{"formula": "excess Be atom in non-crystalline TaN", "case": "relaxed from the largest voids, site-averaged", "xc": "r²SCAN", "remark": "a learned potential made the glass", "on-site magnetic moment of beryllium in its relaxed configuration [μ_B]": 0.0, "relaxed NN distance around Be [Å]": 1.68}